Calculated properties

formula, space group, lab value, theory, remark, ΔH_f [eV per atom]
NbPtNi, Imm2, -, LDA, -, -0.53
Hg2Zn2S3Se, "P3m1, No. 156", -, RPBE, -, -0.52
W4As3Te2I3, Pm, -, r2SCAN+rVV10, doubtful: it includes the strain energy of another functional's geometry, 0.13
TaNbP2, Cm, -, PBE, -, -0.70
AlB7P8, "P-6m2, No. 187", -, LDA, doubtful: it includes the strain energy of another functional's geometry, 0.15
In4Ga2P3As3, "Cm, No. 8", -, PBEsol, -, -0.23
antiperovskite CdCNi3, -, -, PBEsol, -, -0.04
La2Ag4AlGa, "R-3m, No. 166", -, PBE, -, -0.28
Sc2InGaO6, "R3, No. 146", -, SevenNet-l3i5 (machine-learned potential), -, -2.57
Mg2AuCu3, "R-3m, No. 166", -, PBE+D3, doubtful: it includes the strain energy of another functional's geometry, -0.24
NaHSO4, P21/c, "NaHSO4 (triclinic, P-1): formation enthalpy -269.2 kcal/mol, or -1.668 eV/atom", r2SCAN, -, -1.66
Ge2SbGaTe5, "P3m1, No. 156", -, PBE, doubtful: it includes the strain energy of another functional's geometry, -0.14
CeAsP, "P4/nmm, No. 129", -, MACE-MPA-0 (machine-learned potential), -, -1.04
ordered Ge0.5Sn2.5N4, "I-4, No. 82", -, PBEsol, doubtful: it includes the strain energy of another functional's geometry, 0.11
CaZnGeBi2, "P-6m2, No. 187", -, rev-vdW-DF2, -, -0.13
ordered Hf0.75Zr0.25O2, "I-42m, No. 121", -, PBE, -, -3.49
Tb8CoGa3, "P63mc, No. 186", -, PBE, -, -0.40
ordered Hf0.25Zr0.75O2, "C222, No. 21", -, r2SCAN, doubtful: it includes the strain energy of another functional's geometry, -3.71
ScVAs2Cl2, "Pm, No. 6", -, PBE+D3(BJ), -, -0.87
Ba3SrCo2O6, "Cc, No. 9", -, PBE+U, -, -2.43
NiCu2Al5, "Pmm2, No. 25", -, r2SCAN, doubtful: it includes the strain energy of another functional's geometry, -0.17
Sm8FeCd3, "P63mc, No. 186", -, PBE, -, -0.15
Sr2HfTiO6, Amm2, -, r2SCAN, -, -3.52
BeBi2TiO6, "P4mm, No. 99", -, PBE+D3(BJ), -, -2.02